With r²SCAN+rVV10, we obtain for CuPdBr6 (C2/m) a theoretical smallest direct band-gap energy Eg,dir of 0.66 eV.

With r2SCAN meta-GGA, we obtain for La2TiRh3Ge4 (P-4m2) an interband ε2 at 3 eV of 10 and an interband ε2 at 5 eV of 8.6.

With GW (G0W0 from r²SCAN), we obtain for antifluorite dipotassium hexachloroplatinate a theoretical E_gap of 4.18 eV.

With r2SCAN meta-GGA, we obtain for Ba3P4O13 (barium tetrapolyphosphate) (P-1) a stiffness matrix element C44 of 16.6 GPa, a stiffness matrix element C55 of 23.3 GPa, a stiffness matrix element C66 of 28.1 GPa, a stiffness matrix element C14 of -2.7 GPa, a stiffness matrix element C15 of -1.0 GPa and a stiffness matrix element C16 of 0.2 GPa.

With r²SCAN+U shifted to the HSE06 gap, we obtain for RbFeSi3O8 feldspar (P-1) a lowest photon energy with direct absorption coefficient α_dir ≥ 1 μm⁻¹ of 5.00 eV, a theoretical E_onset − Eg of 0.12 eV, a lowest photon energy with direct absorption coefficient α_dir ≥ 10 μm⁻¹ of 5.14 eV, an α_direct at λ = 589 nm of 0.00 per μm and a maximum theoretical PV efficiency for a 0.5-micrometer-thick absorber (direct absorption only) of 0.0 %.

With r2SCAN meta-GGA, we obtain for Y8RuCu2 (C2/m) a bulk modulus B of 57 GPa.

With r²SCAN+rVV10, we obtain for C8H7BrO (Cc) a Br quadrupolar coupling constant CQ (absolute value) of 557 MHz and a highest NQR transition frequency for Br of 279 MHz.

With r2SCAN meta-GGA, we obtain for Mg5Zr (C2/m) a maximum ρλ over the transport axes of 28.0 ×10⁻¹⁶ Ω m².